Calculated properties

When an O atom (bonded to 2 Ga and 1 Zn; 3.65 Å from the defect) at an O vacancy holding two H (charge 0; as two H on metals; the missing O was bonded to 1 In, 1 Ga and 1 Zn; nearest metals Zn at 2.1 Å, Ga at 2.2 Å, In at 2.6 Å, Ga at 2.8 Å and Zn at 3.1 Å) in amorphous InGaZnO_x (In/Ga/Zn molar ratio 1/4/1) is calculated with LAK on r²SCAN geometries (remark: such values missed their lab check; a learned potential made the glass), the ¹⁷O C_Q is 5.80 MHz. We ran HSE06 on r²SCAN geometries on an O atom (bonded to 4 In; 3.48 Å from the defect) at interstitial H (charge -1; as a hydroxyl; nearest metals In at 2.5 Å, In at 2.7 Å, In at 2.9 Å, In at 2.9 Å and In at 3.1 Å) in amorphous-phase In2O3 (remark: such values missed their lab check; a learned potential made the glass; the structure isn't a minimum in HSE06; it may ionize in a larger cell; metals trap two of the electrons, and in HSE06 such forms are almost never as stable as charge +1) and found that its ¹⁷O C_Q is 2.94 MHz. When an O atom (bonded to 2 Ga and 1 Zn; 3.91 Å from the defect) at interstitial H (charge -1; as a hydroxyl; nearest metals Ga at 2.4 Å, Zn at 2.5 Å, Zn at 2.6 Å, Zn at 2.6 Å and Ga at 2.7 Å) in amorphous Ga-Zn-O with Ga:Zn = 2:1 is calculated with r²SCAN (remark: such values missed their lab check; a learned potential made the glass; metals trap two of the electrons; includes a lasting rearrangement of the glass), the ¹⁷O C_Q is 5.49 MHz and the asymmetry parameter η of the electric field gradient tensor is 0.66. We ran HSE06 on r²SCAN geometries on an O atom (of a hydroxyl; neighbours In at 2.10 Å (which has 6 O), In at 2.11 Å (5 O), In at 2.25 Å (6 O); H at 0.991 Å; 0.99 Å from the defect) at interstitial H (charge +1; as a hydroxyl; nearest metals In at 2.3 Å, In at 2.6 Å, In at 2.7 Å, In at 2.9 Å and In at 3.3 Å) in amorphous InGaZnO_x (In/Ga/Zn molar ratio 3/1/1) (remark: such values missed their lab check; a learned potential made the glass; includes a lasting rearrangement of the glass) and found that its ¹⁷O C_Q is -4.75 MHz and its asymmetry parameter η of the electric field gradient tensor is 0.39. We ran r²SCAN on an O atom (neighbours Zn at 1.96 Å (which has 4 O), In at 2.11 Å (5 O), In at 2.23 Å (6 O), In at 2.46 Å (5 O); 2.14 Å from the defect) at an O vacancy (charge +2; the missing O was bonded to 2 In and 1 Ga; nearest metals In at 1.7 Å, Ga at 2.1 Å, In at 2.5 Å, Ga at 2.8 Å and Zn at 3.0 Å) in amorphous InGaZnO_x (In/Ga/Zn molar ratio 2/3/1) (remark: such values missed their lab check; a learned potential made the glass; includes a lasting rearrangement of the glass; the sign means little, as η is near 1) and found that its ¹⁷O C_Q is -1.46 MHz and its asymmetry parameter η of the electric field gradient tensor is 0.81. We ran LAK on r²SCAN geometries on an O atom (bonded to 2 In and 1 Ga; 3.70 Å from the defect) at an O vacancy (charge +2; the missing O was bonded to 3 In and 1 Ga; nearest metals In at 2.4 Å, In at 2.5 Å, Ga at 2.7 Å, In at 2.7 Å and Ga at 3.2 Å) in amorphous In-Ga-O with In:Ga = 1:1 (remark: such values missed their lab check; a learned potential made the glass; the structure isn't a minimum in HSE06) and found that its ¹⁷O C_Q is 5.07 MHz. We ran r²SCAN on an O atom (bonded to 1 In, 1 Ga and 2 Zn; 3.66 Å from the defect) at interstitial H (charge -1; as a hydroxyl; nearest metals In at 2.4 Å, In at 2.6 Å, Zn at 2.6 Å, Zn at 2.8 Å and Ga at 2.9 Å) in amorphous InGaZnO4 (cooled at 270 K/ps) (remark: such values missed their lab check; a learned potential made the glass; it may ionize in a larger cell; metals trap two of the electrons, and in HSE06 such forms are almost never as stable as charge +1; includes a lasting rearrangement of the glass) and found that its ¹⁷O C_Q is -2.45 MHz and its asymmetry parameter η of the electric field gradient tensor is 0.52. We ran r²SCAN on an O atom (bonded to 4 In; 3.22 Å from the defect) at an O vacancy holding one H (charge -1; as H on metal; the missing O was bonded to 3 In; nearest metals In at 1.7 Å, In at 1.9 Å, In at 2.3 Å, Zn at 3.0 Å and In at 3.8 Å) in amorphous In-Zn-O with In:Zn = 5:1 (remark: such values missed their lab check; a learned potential made the glass; it may ionize in a larger cell; metals trap two of the electrons, and in HSE06 such forms are almost never as stable as charge +1) and found that its ¹⁷O C_Q is 1.50 MHz and its asymmetry parameter η of the electric field gradient tensor is 0.59. When an O atom (bonded to 3 Ga; 2.72 Å from the defect) at an O vacancy (charge +2; the missing O was bonded to 3 Ga; nearest metals Ga at 1.6 Å, Ga at 2.4 Å, Ga at 3.1 Å, In at 3.3 Å and Ga at 3.6 Å) in amorphous In-Ga-O with In:Ga = 1:5 is calculated with LAK on r²SCAN geometries (remark: such values missed their lab check; a learned potential made the glass; includes a lasting rearrangement of the glass), the ¹⁷O C_Q is 5.01 MHz. We ran HSE06 on r²SCAN geometries on an O atom (bonded to 4 In; 3.16 Å from the defect) at an O vacancy (charge +2; the missing O was bonded to 3 In; nearest metals In at 2.3 Å, In at 2.4 Å, In at 2.8 Å, In at 3.6 Å and In at 3.6 Å) in amorphous In-Ga-Zn oxide (In:Ga:Zn = 4:1:1) (remark: such values missed their lab check; a learned potential made the glass; includes a lasting rearrangement of the glass) and found that its ¹⁷O C_Q is 2.37 MHz. When an O atom (bonded to 2 Ga and 2 Zn; to 1 Ga and 2 Zn without the defect; 2.59 Å from the defect) at interstitial H (charge -1; as H on metal; nearest metals Zn at 1.6 Å, Zn at 1.8 Å, Ga at 3.1 Å, Ga at 3.2 Å and Zn at 3.3 Å) in amorphous Ga-Zn-O with Ga:Zn = 1:1 is calculated with HSE06 on r²SCAN geometries (remark: such values missed their lab check; a learned potential made the glass; usually not the lowest form at this charge), the ¹⁷O C_Q is -2.98 MHz. When an O atom (bonded to 3 Ga; 3.61 Å from the defect) at interstitial H (charge +1; as a hydroxyl; nearest metals Ga at 2.5 Å, Ga at 2.5 Å, Ga at 2.7 Å, Ga at 2.9 Å and Ga at 3.1 Å) in amorphous-phase Ga2O3 is calculated with r²SCAN (remark: such values missed their lab check; a learned potential made the glass), the ¹⁷O C_Q is 6.39 MHz and the asymmetry parameter η of the electric field gradient tensor is 0.32. When an O atom (bonded to 4 Zn at 1.90 to 2.01 Å) in amorphous Ga-Zn-O with Ga:Zn = 1:2 (quenched structure 5, no defects) is calculated with r²SCAN with semicore states (remark: such values missed their lab check; a learned potential made the glass), the ¹⁷O C_Q is -1.30 MHz. We ran LAK on r²SCAN geometries on an O atom (neighbours In at 2.03 Å (which has 4 O), Ga at 2.12 Å (4 O), In at 2.15 Å (6 O), In at 2.28 Å (5 O); 2.33 Å from the defect) at an O vacancy holding one H (charge +1; as H on metal; the missing O was bonded to 1 In, 1 Ga and 1 Zn; nearest metals Ga at 1.8 Å, Zn at 1.9 Å, In at 2.3 Å, Ga at 3.2 Å and Ga at 3.5 Å) in amorphous InGaZnO_x (In/Ga/Zn molar ratio 3/2/1) (remark: such values missed their lab check; a learned potential made the glass) and found that its ¹⁷O C_Q is -1.93 MHz and its asymmetry parameter η of the electric field gradient tensor is 0.64. We ran HSE06 on r²SCAN geometries on an O atom (of a hydroxyl; neighbours In at 2.14 Å (which has 5 O), In at 2.30 Å (5 O), Ga at 2.34 Å (6 O); H at 0.998 Å; 1.0 Å from the defect) at interstitial H (charge -1; as a hydroxyl; nearest metals In at 2.5 Å, In at 2.5 Å, In at 2.5 Å, Ga at 2.9 Å and Ga at 3.1 Å) in amorphous In-Ga-O with In:Ga = 1:2 (remark: such values missed their lab check; a learned potential made the glass; metals trap two of the electrons, and in HSE06 such forms are almost never as stable as charge +1; includes a lasting rearrangement of the glass; the sign means little, as η is near 1) and found that its ¹⁷O C_Q is 4.31 MHz and its asymmetry parameter η of the electric field gradient tensor is 0.73. We ran r²SCAN on an O atom (bonded to 2 In and 2 Zn; 3.63 Å from the defect) at an O vacancy with one H 3.3 Å away (charge -1; as H on metal; the missing O was bonded to 2 In and 2 Zn; the metals nearest to the vacant site are In at 1.6 Å, Zn at 1.8 Å, Zn at 2.0 Å, Zn at 2.3 Å and Zn at 3.6 Å) in amorphous InGaZnO_x (In/Ga/Zn molar ratio 5/1/6) (remark: such values missed their lab check; a learned potential made the glass; it may ionize in a larger cell; metals trap two of the electrons, and in HSE06 such forms are almost never as stable as charge +1) and found that its ¹⁷O C_Q is 2.12 MHz and its asymmetry parameter η of the electric field gradient tensor is 0.87. When an O atom (bonded to 1 In, 1 Ga and 2 Zn; 3.84 Å from the defect) at an O vacancy (charge +2; the missing O was bonded to 1 In and 2 Zn; nearest metals Zn at 2.0 Å, In at 2.0 Å, Zn at 2.1 Å, Ga at 3.5 Å and In at 3.7 Å) in amorphous In-Ga-Zn oxide (In:Ga:Zn = 1:2:1) is calculated with HSE06 on r²SCAN geometries (remark: such values missed their lab check; a learned potential made the glass; includes a lasting rearrangement of the glass), the ¹⁷O C_Q is 1.11 MHz. We ran HSE06 on r²SCAN geometries on an O atom (bonded to 2 In and 1 Ga; to 2 In, 1 Ga and 1 Zn without the defect; 1.72 Å from the defect) at interstitial H (charge +1; as a hydroxyl; nearest metals In at 2.6 Å, Ga at 2.6 Å, In at 2.7 Å, In at 3.1 Å and In at 3.2 Å) in amorphous InGaZnO_x (In/Ga/Zn molar ratio 2/1/3) (remark: such values missed their lab check; a learned potential made the glass; includes a lasting rearrangement of the glass; the sign means little, as η is near 1) and found that its ¹⁷O C_Q is -3.83 MHz. We ran LAK on r²SCAN geometries on an O atom (bonded to 2 In and 1 Zn at 1.98 to 2.12 Å) in amorphous In-Zn-O with In:Zn = 2:1 (quenched structure 8, no defects) (remark: such values missed their lab check; a learned potential made the glass) and found that its ¹⁷O C_Q is 4.09 MHz. When an O atom (bonded to 3 In; 2.84 Å from the defect) at interstitial H (charge -1; as a hydroxyl; nearest metals Ga at 2.4 Å, In at 2.4 Å, In at 2.5 Å, In at 2.7 Å and In at 3.5 Å) in amorphous In-Ga oxide (In:Ga = 3:1) is calculated with r²SCAN (remark: such values missed their lab check; a learned potential made the glass; metals trap two of the electrons, and in HSE06 such forms are almost never as stable as charge +1; includes a lasting rearrangement of the glass), the ¹⁷O C_Q is 5.79 MHz and the asymmetry parameter η of the electric field gradient tensor is 0.36. We ran LAK on r²SCAN geometries on an O atom (bonded to 2 In and 1 Ga; 2.58 Å from the defect) at an O vacancy holding two H (charge 0; as two H on metals; the missing O was bonded to 2 In, 1 Ga and 1 Zn; nearest metals In at 2.0 Å, In at 2.2 Å, Ga at 2.3 Å, Zn at 2.8 Å and Ga at 3.3 Å) in amorphous InGaZnO_x (In/Ga/Zn molar ratio 3/1/2) (remark: such values missed their lab check; a learned potential made the glass; includes a lasting rearrangement of the glass) and found that its ¹⁷O C_Q is 4.74 MHz. We ran LAK on r²SCAN geometries on an O atom (bonded to 3 In and 1 Ga at 2.14 to 2.22 Å) in amorphous InGaZnO_x (In/Ga/Zn molar ratio 5/1/3) (quenched structure 6, no defects) (remark: such values missed their lab check; a learned potential made the glass; the sign means little, as η is near 1) and found that its ¹⁷O C_Q is 1.72 MHz. When an O atom (bonded to 1 In and 3 Ga at 1.89 to 2.16 Å) in amorphous In-Ga-O with In:Ga = 2:1 (quenched structure 4, no defects) is calculated with LAK on r²SCAN geometries (remark: such values missed their lab check; a learned potential made the glass), the ¹⁷O C_Q is 2.55 MHz. When an O atom (bonded to 3 Ga; to 2 Ga and 1 Zn without the defect; 2.55 Å from the defect) at interstitial H (charge -1; as H on metal; nearest metals Ga at 1.6 Å, Ga at 2.1 Å, Ga at 2.5 Å, Ga at 3.0 Å and Ga at 3.7 Å) in amorphous Ga-Zn-O with Ga:Zn = 5:1 is calculated with LAK on r²SCAN geometries (remark: such values missed their lab check; a learned potential made the glass; usually not the lowest form at this charge; includes a lasting rearrangement of the glass), the ¹⁷O C_Q is 3.29 MHz.